Computed values

r²SCAN run on V12Si3P in Pmmm finished: V 3d PDOS at EF (states/eV/V atom) = 1.42, Si 3p PDOS at EF (states/eV/Si atom) = 0.17, P 3p PDOS at EF (states/eV/P atom) = 0.084
r²SCAN run on NaBaEuSi3O9 in P2_12_12_1 finished: elastic constant C44 = 33.6 GPa, elastic constant C55 = 31.8 GPa, elastic constant C66 = 44.3 GPa